Simulation summary

## Ti2Pd2GeSi (Pmc21)
GGA-PBEsol results
remark: without LO-TO splitting
top zone-centre optical mode: 403 1/cm

## ScIrRu2 (P4/mmm)
MACE-MPA-0 (machine-learned potential) results
remark: without LO-TO splitting
top zone-centre optical mode: 230 1/cm

## Cs3ReO4 (I-42m)
MACE-MPA-0+D3(BJ) (machine-learned potential) results
remark: doubtful: it relaxed to a cell whose proportions differ from the given one's by over 8%; without LO-TO splitting
top zone-centre optical mode: 798 1/cm

## TaW6Ti (P4/mmm)
GGA-PBEsol results
remark: without LO-TO splitting
top zone-centre optical mode: 305 1/cm

## Nb3C2 (P4/mbm)
GGA-PBEsol results
remark: without LO-TO splitting
top zone-centre optical mode: 548 1/cm

## Sc2HfAs3 (I4/mmm)
PET-OMat-S (machine-learned potential) results
remark: without LO-TO splitting
top zone-centre optical mode: 244 1/cm

## FeNi9Li2 (P4/mmm)
PET-OMat-S (machine-learned potential) results
remark: without LO-TO splitting
top zone-centre optical mode: 475 1/cm

## LuMn2Sn2 (I4/mmm)
PET-OMat-S (machine-learned potential) results
remark: not the ground state; without LO-TO splitting
top zone-centre optical mode: 238 1/cm

## TiAu3 (Pmmn)
EAM (force field) results
remark: without LO-TO splitting
top zone-centre optical mode: 187 1/cm

## Tl2MnFCl3 (Immm)
GGA-PBEsol results
remark: not the ground state; without LO-TO splitting
top zone-centre optical mode: 393 1/cm

## LuAu2 (P6/mmm), +3.6% uniaxial strain along [0001]
PET-OMat-S (machine-learned potential) results
remark: without LO-TO splitting
top zone-centre optical mode: 154 1/cm

## Co2PtPd (P4/nmm)
EAM (force field) results
remark: without LO-TO splitting
top zone-centre optical mode: 276 1/cm

## LiAgWO4 (I-4)
GGA-PBEsol results
remark: without LO-TO splitting
top zone-centre optical mode: 901 1/cm

## PtZn7Ni (Fmm2)
MACE-MPA-0 (machine-learned potential) results
remark: without LO-TO splitting
top zone-centre optical mode: 178 1/cm

## H2AlCl5 (P1)
SevenNet-l3i5+D3(BJ) (machine-learned potential) results
remark: without LO-TO splitting
top zone-centre optical mode: 2695 1/cm

## Sr3TiSnO7 (I4mm)
GGA-PBEsol results
remark: without LO-TO splitting
top zone-centre optical mode: 775 1/cm

## C5H4N2O2 (P21/m), P = 2 GPa
r²SCAN+D3(BJ) results
remark: without LO-TO splitting
top zone-centre optical mode: 3296 1/cm

## Ni3Fe2Co (Amm2)
MEAM (force field) results
remark: without LO-TO splitting
top zone-centre optical mode: 291 1/cm

## HfZrAg (P4/nmm)
PET-MAD-S 1.6 (machine-learned potential) results
remark: without LO-TO splitting
top zone-centre optical mode: 194 1/cm

## NbMoCo (P3m1)
MACE-MPA-0 (machine-learned potential) results
remark: without LO-TO splitting
top zone-centre optical mode: 207 1/cm

## TaMoW2Co8 (P3m1)
GGA-PBEsol results
remark: without LO-TO splitting
top zone-centre optical mode: 415 1/cm

## Y3SiN (Pm-3m)
PET-OMat-S (machine-learned potential) results
remark: without LO-TO splitting
top zone-centre optical mode: 456 1/cm

## Ti4InCN2 (P-6m2)
MACE-MPA-0 (machine-learned potential) results
remark: without LO-TO splitting
top zone-centre optical mode: 550 1/cm

## MoPd7 (I4/mmm)
GFN1-xTB (tight binding) results
remark: without LO-TO splitting
top zone-centre optical mode: 182 1/cm